BAs (R3m) was studied in r²SCAN+rVV10, where its shear modulus equals 139 GPa and its Young's modulus equals 315 GPa. In the lab, BAs (cubic, F-43m) shows a Young's modulus of 388 GPa (single crystal). In the lab, BAs (zincblende, F-43m) shows a shear modulus of 128 GPa (single crystal, averaged).